Simulation summary

Compound & Symmetry & System & Functional & Theoretical smallest direct gap [eV] \\
\hline
orthorhombic Si$_{2}$CN$_{4}$ & No. 41 & - & HSE06@PBE & 5.810 \\
monoclinic In$_{6}$Te$_{3}$Se$_{2}$S & No. 8 & ultrathin sheet, 2 layers & PBE+D3(BJ) & 0.970 \\
rhombohedral ordered AlSe$_{0.5}$S$_{0.5}$ & No. 160 & ultrathin sheet, 1 layer & PBEsol+D3 & 2.622 \\
orthorhombic Ti$_{2}$N$_{2}$O(110) surface & No. 36 & 10.3 Å film & DFT-PBE & 2.204 \\